Calculations on the Ga4BAs3Sb2 (11-20) surface (R3m, no. 160) (6.0 Å film) with HISS yield a calculated band gap of 0.72 eV.
With r2SCAN+D4, we obtain for the (11-20) surface of Li2Ba2PSb (P-6m2) (4.7 Å film) an electron affinity of 1.71 eV.
Calculations on the (001) surface of AuBiAs (P213) (13.1 Å film) with r2SCAN yield a work function of 4.37 eV.
With r2SCAN, we obtain for TiAu2Sn (P4/mmm) a lattice constant a of 4.146 Å and a lattice constant c of 4.245 Å.
With r2SCAN+SOC, we obtain for scandium-site calcium (Ca_Sc) (site 2 of 2) in YSc4In3N8 (P2/m, no. 10) (1 in 12) a substitution energy of 3.12 eV.
With PBEsol, we obtain for ZrNiGe (P63mc, no. 186) (remark: without LO-TO splitting) a highest zone-center phonon of 263 cm-1.
With r2SCAN, we obtain for MnGaAl (Amm2, no. 38) (remark: doubtful) a bulk modulus of 95 GPa.
Calculations on RhCoRu2Ni2 (Cm, no. 8) with PBEsol (remark: doubtful: it relaxed to a cell whose proportions differ from the given one's by over 8%) yield a volume of 12.0 Å³/atom.